Computed values

[GGA-PBEsol] AgZrHf in I4mm, tetragonal: unit-cell parameter a = 3.198 Å, unit-cell parameter c = 11.86 Å, volumetric mass density = 10.34 g/cc, mean NN distance = 2.965 Å